Calculated properties

When a Zn atom (bonded to 4 O; 2.81 Å from the defect) at interstitial H (charge -1; as a hydroxyl; nearest metals Ga at 2.4 Å, Zn at 2.5 Å, Ga at 2.5 Å, Zn at 2.7 Å and Zn at 2.8 Å) in a-InGaZnO4 (cooling rate 3 K/ps) is calculated with r2SCAN (remark: not checked against measurements; a learned potential made the glass; it may ionize in a larger cell; metals trap two of the electrons, and in HSE06 such forms are almost never as stable as charge +1; includes a lasting rearrangement of the glass; without the cell's charged background, about 0.2 eV higher per unit of positive charge; with the core hole its sign may differ), the initial-state ΔBE(Zn 1s) vs. the Zn mean in the defect-free film is 0.10 eV and the initial-state Zn 1s core-level binding energy shift relative to the same atom in the defect-free structure is 0.02 eV.